Computed values

Hf2TiS3Se3 (Cm), sheet, 1 layer
functional: LDA
calculated smallest direct gap: 0.194 eV

B2 NiAl, Ge substituting for Al (GeAl), 1 in 16
functional: r2SCAN
lattice constant a: 2.863 Å
mean distance from the doped site to its 8 nearest neighbours: 2.462 Å
change in volume per atom: 0.147 %

InGaSSe (R3m), sheet, 3 layers
functional: PBE0
remark: doubtful
ionization energy: 5.6 eV

Au, neutral C in an interstitial position (C_i), 27-atom cell
functional: PBEsol
remark: doubtful
density of states within about 0.4 eV of the Fermi level: 0.333 states/eV per atom

CsRbTiF6 (P3m1)
functional: PBEsol
elastic constant C33: 29.18 GPa
elastic constant C44: 9.48 GPa
Poisson's ratio (Hill average): 0.301
longitudinal speed of sound in a polycrystal: 3.031 km/s
transverse speed of sound in a polycrystal: 1.618 km/s
elastic Debye temperature: 208.2 K

Nb2AsP (010) (Imm2, orthorhombic), 6.8 Å film
functional: WC+SOC
work function: 4.6 eV

ZnNi, (110) thin film, about 8 Å thick, with Fe for the outermost Zn
functional: PBE
work function: 4.6 eV

Hf3Si3P8 (Imm2, orthorhombic), Ta substituting for Hf (TaHf) (site 1 of 2), 1 in 6
functional: r2SCAN
density of states within about 0.4 eV of the Fermi level: 0.313 states/eV per atom

rock-salt PbTe (Fm-3m)
functional: rev-vdW-DF2
bulk modulus: 40 GPa
measured: bulk modulus = 38.9 GPa (6-coordinated)

In2B3N5 (Imm2, orthorhombic), C substituting for N (CN) (site 1 of 3), 10% C
functional: mBJ
calculated widest gap near the Fermi level: 1.664 eV
calculated gap between filled and empty levels: 0.000 eV

GeBi2Te4 (R3m, rhombohedral), Sb substituting for Bi (SbBi) (site 2 of 2), 1 in 8
functional: rSCAN
remark: doubtful: it includes the strain energy of another functional's geometry
substitution energy: 0.3 eV

wurtzite InP (10-10) (P6_3mc, hexagonal), 7.3 Å film
functional: PBE
electron affinity: 4.0 eV
measured: InP (F-43m): electron affinity = 4.4 eV (300 K)